compound  case  theory  remark  result
otherwise hydrogen-covered germanium (110) surface  reaction Si4H10(g) → Si2H5* + Si2H5* (dissociative adsorption) at two bonded surface atoms (bare Ge and bare Ge), 1.36 nm² cell  HSE06-D3(BJ)//r2SCAN+rVV10 with a ωB97M-V cluster correction  r2SCAN+rVV10 missed its lab check on barriers  activation barrier (from the adsorbed state) 1.04 eV; transition-state energy (relative to the separated reactants) 0.24 eV; reverse barrier 2.59 eV; overall barrier (largest rise from any state to a later one) 1.04 eV
a free-standing (001) film of 7 cation layers cut from brookite (Pbca) TiO2  indexed on a 9.2 × 5.4 × 5.1 Å cell, bare  r2SCAN+rVV10  not checked against measurements  mean cation Bader charge in cation layer 1 (counted from the surface, mean of both faces) 2.24 e; mean cation Bader charge in cation layer 2 (counted from the surface, mean of both faces) 2.34 e; mean cation Bader charge in cation layer 3 (counted from the surface, mean of both faces) 2.35 e; mean cation Bader charge in cation layer 4 (counted from the surface, mean of both faces) 2.35 e
low quartz (silicon dioxide)  nearest-neighbor Sn_Si–O_i pair, charge -2  r²SCAN  -  Bader charge of O (one atom 1.0 Å from the defect's centre) -1.51 e; Bader charge of O (one atom 2.0 Å from the defect's centre) -1.42 e; Bader charge of O (one atom 2.2 Å from the defect's centre) -1.47 e; Bader charge of Si (one atom 2.2 Å from the defect's centre) 3.21 e; Bader charge of O (one atom 2.7 Å from the defect's centre) -1.48 e; Bader charge of O (one atom 2.8 Å from the defect's centre) -1.48 e
bare (110) face of tungsten  tricarbonyl(cycloheptatriene)molybdenum adsorbed on a full inhibitor layer of acetic acid (bound by AcOH → C2H3O2* + ½ H2; 7.4 per nm²), 1.48 nm² cell, gas at 10 Pa  transition-state theory on optB88-vdW//r2SCAN+rVV10  not checked against measurements; with estimated vibrations  log10 of the equilibrium fractional coverage by the intact molecule, ignoring reactions (250 °C) -7.4
an O vacancy with added Cl near the interface of amorphous Al2O3 on bixbyite In2O3(001)  2.4 Å into the bixbyite In2O3 from interface 1  HISS  one site in one model; shallow levels aren't counted  stable charge across the gap of bixbyite In2O3 1 e
gas-phase dissociation Ga(O2CH)3⁻ (rearranged) → Ga(O2CH)2⁻ (rearranged) + O2CH  -  ωB97M-V//ωB97X-D3(BJ)  not checked against measurements  dissociation energy at 0 K 2.89 eV
a shorted capacitor of tetragonal (P4mm) PbTiO3 (001) between Ag(001) electrodes  17 cation planes thick, ending in PbO, fcc Ag strained to fit the film, abrupt single-domain model, at the interface that the polarization points away from  r2SCAN+rVV10  not checked against measurements; the electrode is strained by up to 5.0%  areal density of contacts from the film's O to the electrode's Ag 6.6 per nm²; shortest length of contacts from the film's O to the electrode's Ag 2.19 Å; mean length of contacts from the film's O to the electrode's Ag 2.19 Å; areal density of contacts from the film's Pb to the electrode's Ag 6.6 per nm²; shortest length of contacts from the film's Pb to the electrode's Ag 2.87 Å; mean length of contacts from the film's Pb to the electrode's Ag 2.87 Å
initially clean a-InGaZnO4 after O → 2 Cl exchange at 3.4 O sites per nm²  removal of one surface atom as ZnCl2(g), 1.16 nm² cell  RPBE//r2SCAN+rVV10  not checked against measurements; a rebuilt layer, which a real surface needn't reach; an upper bound; one patch of a glass that a learned potential made  removal energy (at the easiest site found, with any ligands taken from the surface) 0.95 eV
cubic diamond (carbon)  point defect Ru_C, in its lowest form at each charge  HSE  -  lowest principal value of the elastic dipole (positive if it expands the crystal) (charge +1, Fermi level at the valence band top) 33.4 eV; middle principal value of the elastic dipole (positive if it expands the crystal) (charge +1, Fermi level at the valence band top) 33.4 eV; highest principal value of the elastic dipole (positive if it expands the crystal) (charge +1, Fermi level at the valence band top) 40.3 eV
substrate-free SnO2 film (tetragonal rutile, P42/mnm) with (100) orientation and 6 layers of cations  at -2% biaxial strain, bare  HSE06 on r2SCAN+rVV10 geometries  not checked against measurements  surface energy (mean of both faces, relative to the equally strained crystal) 1.3 J/m²; energy relative to the bulk rutile (P42/mnm) phase without strain 416.1 meV per cation; energy of the equally strained crystal that it was cut from relative to the bulk rutile (P42/mnm) phase without strain 23.8 meV per cation; magnitude of the difference between its faces' vacuum levels 0.00 eV
clean Si(001)-2×1 with rebonded SB steps  reaction Ge2H6(g) → Ge2H5* + H* (dissociative adsorption) at two neighbouring rebonded atoms at a step's foot (bare Si and bare Si), 4.73 nm² cell  HSE06-D3(BJ)//r2SCAN+rVV10  not checked against measurements; other bonds change too; the steps were kept buckled, though a level form with spins is lower in some methods  adsorption energy before reaction (negative if bound) -1.04 eV
the reaction CH2N* → CH2* + N* on Si-terminated Mo3Si(110)  -  optB88-vdW//rev-vdW-DF2  the same calculation in rev-vdW-DF2 missed its lab check  activation barrier from the adsorbed reactant 1.49 eV